DFT results

compound & space group & system & theory & result \\
\hline
scandium selenite & No. 176 & F_O center, most favourable growth environment for this defect, position 12i, (x, y, z) = (0.17, 0.75, 0.58) & r2SCAN with HSE06 band edges & formation energy (EF = Eg/2) 1.39 eV \\
YPS & Pnma & Cl on S's site, site 4c at 0.49 0.25 0.69 & r2SCAN with HSE06 band edges & ε(+/0) − Ev 0.89 eV; Ec − ε(+/0) 0.02 eV \\
Al4SbAs3 & P-43m & - & r2SCAN+rVV10 & formation enthalpy -0.48 eV atom⁻¹ \\
Zn4La & No. 63 & (001) surface plane, half a layer of Zn termination above LaZn2 & r2SCAN meta-GGA & work function φ 3.78 eV \\